Simulation summary

Si(001)-2×1 without spectator adsorbates, band of the Ge-H stretch of GeH bonded to three Si (2 modes per cell) at the reacting site before the step H* + H* → H2(g) (at neighbouring atoms of two dimers in one row (Ge-H and Ge-H)), A_cell = 2.4 nm² by PBEsol (remark: not checked against measurements; rough, from few k-points) → infrared intensity (per cell, summed over both in-plane directions) 67 km/mol